Calculations on a (001) slab of B₂Mn₃O₆ (space group Pnnm) (Mn-terminated, with 2 O beneath) with r²SCAN+U yield a specific surface energy of 0.99 J/m^2.
Calculations on the (11-20) surface of CdAlSbS (space group R3m) (ending in CdAlSbS over CdAlSbS) with r²SCAN+rVV10 yield a specific surface energy of 0.58 J/m^2.
With DFT (r2SCAN), we obtain for a (103) slab of As₂Ba₂O₂Zn₃ (space group I4/mmm) (terminated by half a plane of ZnO, with BaZn beneath) a specific surface energy of 0.68 J/m^2.
With DFT (r2SCAN), we obtain for a (101) slab of Au₄Ga₃ (space group I4/mmm) (Au-terminated, with Ga, Au and Ga beneath) a specific surface energy of 0.76 J/m^2.
Calculations on a (101) slab of EuGa₃Pd (space group Cmcm) (Ga-terminated, with EuPdGa beneath) with DFT (r2SCAN) yield a specific surface energy of 1.17 J/m^2.
With r²SCAN+U, we obtain for a (100) slab of CrO₆TaTi (space group P4₂nm) (terminated by 3 O, with CrTiTa beneath) a specific surface energy of 1.35 J/m^2.
With DFT (r2SCAN), we obtain for a (112̄0) slab of wurtsalt N₂ZnZr (N2ZnZr-terminated, with N2ZnZr beneath) a specific surface energy of 1.59 J/m^2.
Calculations on a (001) slab of BaO₃Pd₂ (space group I4₁/amd) (terminated by half a plane of Pd, with BaO₃ beneath) with DFT (r2SCAN) yield a specific surface energy of 1.53 J/m^2.